Experimentally, unstrained TaGeSi (P6222) has a resistivity of 60 μΩ cm (298 K). When TaGeSi in Fdd2 (on the lattice of MoGeSi) is calculated with GGA-PBEsol, the resistivity at 300 K is 19 μΩ cm.
When Ti$_2$GeN in P6$_3$/mmc, No. 194 is calculated with GGA-PBEsol, the resistivity at 300 K is 17 μΩ cm.
We ran GGA-PBEsol on IrCu2Al4 in Cmmm and found that its resistivity at 300 K is 10 μΩ cm.
We ran r2SCAN meta-GGA on TaPtAl in I4mm, No. 107 and found that its resistivity at 300 K is 17 μΩ cm.
When TiRu in Cmmm, No. 65 is calculated with GGA-PBEsol, the resistivity at 300 K is 11 μΩ cm.
We ran GGA-PBEsol on TaNb2C3 in P4/nmm and found that its resistivity at 300 K is 18 μΩ cm.
We ran r2SCAN meta-GGA on AuAg$_3$In$_2$ in Amm2, No. 38 and found that its resistivity at 300 K is 8 μΩ cm.
We ran GGA-PBEsol on ZnAl$_3$ in P$\bar{6}$m2, No. 187 and found that its resistivity at 300 K is 5 μΩ cm.
When Zr$_6$CuSn in Pm$\bar{3}$, No. 200 is calculated with GGA-PBEsol, the resistivity at 300 K is 40 μΩ cm.
We ran GGA-PBEsol on Ga$_2$TeSe in R$\bar{3}$m, No. 166 (applied [11$\bar{2}$0]–[1$\bar{1}$00] shear of +4.5%) and found that its resistivity at 300 K is 21 μΩ cm.
We ran r2SCAN meta-GGA on NbW$_3$Mo$_2$C$_3$ in P3m1, No. 156 and found that its resistivity at 300 K is 16 μΩ cm.
When Zr$_6$PdSi$_2$ in P$\bar{6}$2m, No. 189 is calculated with r2SCAN meta-GGA, the resistivity at 300 K is 79 μΩ cm.
When Rh$_4$TiAl$_5$ in P4/mmm, No. 123 (using the Rh$_4$CuAl$_5$ cell parameters) is calculated with GGA-PBEsol, the resistivity at 300 K is 15 μΩ cm.
We ran GGA-PBEsol on VMo in Cmm2, No. 35 and found that its resistivity at 300 K is 9 μΩ cm.
We ran r2SCAN meta-GGA on Hf$_2$TiAg in P4/mmm, No. 123 and found that its resistivity at 300 K is 56 μΩ cm.
When GaSnO2 in R-3m is calculated with GGA-PBEsol, the resistivity at 300 K is 7 μΩ cm.
We ran GGA-PBEsol on PtCd3 in Pmmm (on the lattice of PtAu3) and found that its resistivity at 300 K is 4 μΩ cm.
When Y$_2$InN in P6$_3$/mmc, No. 194 is calculated with GGA-PBEsol, the resistivity at 300 K is 39 μΩ cm.
We ran GGA-PBEsol on MgSc$_2$CSn in P4/mmm, No. 123 (remark: doubtful) and found that its resistivity at 300 K is 25 μΩ cm.
We ran GGA-PBEsol on TiIrRhCu in Pmmm, No. 47 and found that its resistivity at 300 K is 26 μΩ cm.
When TiZr$_2$Zn$_3$ in P4/mmm, No. 123 is calculated with GGA-PBEsol (remark: doubtful), the resistivity at 300 K is 32 μΩ cm.
We ran r2SCAN meta-GGA on TaNb$_4$CN$_4$ in P3m1, No. 156 and found that its resistivity at 300 K is 24 μΩ cm.
When Y3C in R-3c is calculated with r2SCAN meta-GGA (remark: doubtful), the resistivity at 300 K is 272 μΩ cm.
When WMoGe$_4$ in C2/m, No. 12 is calculated with GGA-PBEsol, the resistivity at 300 K is 34 μΩ cm.